Simulation summary

Task: estimate the r2SCAN+rVV10 result for C11H11ClN2O2S (P-1).
Answer: elastic constant (C44) 5.7 GPa, elastic constant (C55) 2.6 GPa, elastic constant (C66) 8.8 GPa, elastic constant (C14) -1.8 GPa, elastic constant (C15) -1.5 GPa and elastic constant (C16) 1.1 GPa

Task: estimate the r²SCAN result for tetragonal AgZnVO₄ (#82).
Answer: mean electron mass 1.60 electron masses